DFT results

## IrSn (P3̄m1), Ge incorporated on the Sn sublattice, 1 out of 18
optPBE-vdW results
N(E) within ~0.4 eV of EF: 0.407 states/eV per atom

## CdAlSbSe (R3m), (11-20) surface, 19.5 Å film
r2SCAN+D4 results
conduction band minimum below the vacuum level: 4.02 eV

## BeCN₂ (I4̄2d), Sb incorporated on the Be sublattice, 1 out of 12
r2SCAN+rVV10 results
substitution energy E_sub: 5.83 eV

## TaMoSSe₃ (P3m1), As incorporated on the S sublattice (next to 3 Mo), 1 out of 6
r2SCAN+D3(BJ) results
substitution energy E_sub: 1.81 eV

## Ti₂CN (P3m1), Sn incorporated on the Ti sublattice (site 1 of 6), 1 out of 24
DFT-PBEsol results
N(E) within ~0.4 eV of EF: 0.313 states/eV per atom

## YRuCo2Ga4 (R-3m), Sn substituting for Ga (13-fold site), 1 in 16
hybrid DFT (HSE06) results
N(E) within ~0.4 eV of EF: 0.326 states/eV per atom

## ScFe4P2 (P42/mnm)
DFT (r2SCAN) results
magnetic moment per atom: 1.43 μ_B/atom

## WO3 (P63/mcm), neutral O vacancy (next to 1 W), 24-atom cell
DFT (LDA) results
largest on-site spin moment: 0.000 Bohr magnetons

## NiAs-type CoSb (P6₃/mmc), (112̄0) face, film 9.6 angstroms in thickness
hybrid DFT (HSE06) results
N(E) within ~0.4 eV of EF: 0.484 states/eV per atom

## B₅N₄As (Imm2), Zn incorporated on the B sublattice (next to 3 N), dopant: Zn, 10%
DFT (r2SCAN) results
a-axis lattice constant: 2.730 Å
unit-cell parameter b: 14.07 Å
cell parameter along the c axis: 3.992 Å
avg. dopant–NN distance (3 neighbors): 1.875 Å
relative change in volume per atom: 5.910 %

## Mn₂FeAl (F4̄3m), neutral vacancy on the Al sublattice, 32-atom cell, μi = μi(pure element)
MACE-MPA-0 (machine-learned potential) results
defect formation enthalpy ΔHf: 2.07 eV

## Sc₄PdAg₃ (P4/mmm), neutral Ag-on-Sc antisite (8-fold site), supercell of 32 atoms
r2SCAN+D3(BJ) results
N(E) within ~0.4 eV of EF: 0.761 states/eV per atom

## CrMoAs2 (Pmc21), (110) surface, 11.6 Å film
DFT-PBEsol results
computed band-gap energy: 0.00 eV

## KHfTe₂ (R3m)
hybrid DFT (HSE06) results
computed band-gap energy: 0.00 eV

## rhombohedral perovskite LaGaO₃, Nd incorporated on the La sublattice, dopant: Nd, 25%
DFT (r2SCAN) results
total spin moment per cell: 3 Bohr magnetons
largest on-site spin moment: 2.914 Bohr magnetons

## Y₃PdIn₂Al₃ (P6̄2m)
DFT (LDA) results
N(E) within ~0.2 eV of EF: 0.323 states/eV per atom

## LaAuO (R3̄m), (112̄0) face, film 4.1 angstroms in thickness
DFT-PBEsol results
computed smallest valence-to-conduction band gap at the same k-point: 1.310 eV

## Pd₅Se (C2/m), (100) face, film 11.5 angstroms in thickness
DFT (LDA) results
N(E) within ~0.2 eV of EF: 0.860 states/eV per atom

## Co₂PtNi₃ (R3̄m), (0001) face, film 12.4 angstroms in thickness
hybrid DFT (HSE06) results
remark: doubtful: it includes the strain energy of another functional's geometry
E_surf: 0.99 J m⁻²

## ZrTiN₂ (P4mm)
HISS results
N(E) within ~0.4 eV of EF: 0.311 states/eV per atom

## CrSeI (P2₁/m)
hybrid DFT (HSE06) results
computed largest energy gap near the Fermi level: 1.434 eV
computed electronic gap between occupied and empty levels: 1.434 eV
largest on-site spin moment: 3.197 Bohr magnetons

## Hf₂RhAu₃ (P4mm), neutral Rh-on-Au antisite (next to 5 Au and 5 Hf), 24-atom cell, μi = μi(pure element)
DFT (LDA) results
remark: doubtful
defect formation enthalpy ΔHf: -0.45 eV

## Sn4GeSe5 (I4), (110) surface, 13.1 Å film
hybrid DFT (HSE06) results
remark: doubtful: it includes the strain energy of another functional's geometry
E_surf: 0.14 J m⁻²

## La3Y2GaSe4 (Cm)
DFT-PBEsol results
computed band-gap energy: 0.00 eV